Simulation summary

Formula	Space group	Functional	Remark	Directionally averaged hole effective mass (harmonic mean) [mₑ]
Cs₂ScCl₅	P4/mmm, #123	r2SCAN meta-GGA	doubtful	1.895